Calculated properties

* SrPd2As2 (I4/mmm), neutral As vacancy, 25-atom cell, from the pure elements: SevenNet-0 (machine-learned potential) formation energy 1.02 eV
* Hf2TiC3 (P-3m1), neutral N interstitial defect (N_i), pure-element reservoirs, 24-atom supercell: GGA-PBEsol formation energy 3.12 eV
* Ta2NbAl9 (C2/m), neutral missing Ta atom (VTa), pure-element reservoirs, 24-atom supercell: MS2 (remark: doubtful: it includes the strain energy of another functional's geometry) formation energy 1.93 eV
* ordered HfTa1.5Nb0.5C3 (Pm), neutral missing Hf atom (VHf) (site 2 of 2), pure-element reservoirs, 24-atom supercell: SevenNet-0 (machine-learned potential) formation energy 5.12 eV